We ran DFT (PBE) on CuO (No. 131) and found that its lowest optical phonon at the zone centre (negative if imaginary) is 175.7 cm⁻¹.
When ordered Zr0.25Ti0.75Se2 (No. 21) is calculated with r2SCAN meta-GGA, the density is 4.984 g/cm³, the mean distance to the nearest neighbour is 2.543 Å, the lattice constant a is 7.288 Å, the lattice constant b is 10.86 Å, the lattice constant c is 7.294 Å and the mean distance from the Se site to its 3 nearest neighbours is 2.575 Å.
We ran PET-OMat-S (machine-learned potential) on ordered In0.5Ga0.5As0.5P0.5 (No. 31) and found that its volume is 25 Å³/atom.
When ordered Ta0.5Nb0.5VO5 (No. 38) (biaxially strained by +2% in the (001) plane) is calculated with TPSS, the calculated smallest direct gap is 1.819 eV.